* monoclinic Bi3SbS6 in #11, (3 0 1)-oriented surface: DFT (r2SCAN) surface energy 0.22 J/m^2
* rhombohedral InGeSe3 in #148, (0001)-oriented surface: DFT (r2SCAN) surface energy 0.04 J/m^2
* Fe13Ir3 in Pm-3m: DFT (r2SCAN) formation energy per atom -0.13 eV per atom
* orthorhombic NdNiO3, (0 1 0)-oriented surface: DFT (r2SCAN) surface energy 1.79 J/m^2
* MnZrO3 in R3c: HSE06 (on a learned potential's structures, which DFT didn't relax again where its forces were small, with any size correction from that potential's own relaxations, and in HSE06's lattice) (remark: here with no correction for the supercell's size) O vacancy migration barrier for 3D diffusion (HSE06) 0.73 eV
* tetragonal scandium nickel iridium silicide Sc2Ni3IrSi4 in #99, (1 0 3)-oriented surface, slab: large: DFT (r2SCAN) E_ads(F) from r2SCAN -2.034 eV
* rhombohedral zirconium iron arsenide Zr5Fe4As4 in #160: DFT (r2SCAN) atomic volume 17.4 Å³/atom
* monoclinic Li-Sr-Pd compound Li9SrPd3 in #12, (0 1 0)-oriented surface: r²SCAN+rVV10 surface energy 0.61 J/m^2
* trigonal manganese cobalt germanide Mn2Co3Ge in #164: DFT (r2SCAN) incompressibility 209 GPa
* orthorhombic magnesium cadmium telluride MgCd3Te4 in #38: DD-RSH-CAM with spin-orbit coupling calculated bandgap energy 2.10 eV
* hexagonal Au-Zn compound AuZn5 in #189: DFT (r2SCAN) elongation of the equilibrium crystal shape 1, flatness of the minimum-surface-energy crystal shape 1, dominant facet family's share of the equilibrium crystal shape (ECS) area 54 %, weighted surface energy of the Wulff shape 0.82 J/m^2, nanoparticle formation energy (size 5 nm) -0.020 eV per atom, sphericity of the Wulff shape 0.90
* Y8Sc23TcO48 in P2: PBE0 (remark: the magnetic order is undecided) net magnetic moment μ 0.03 μB per atom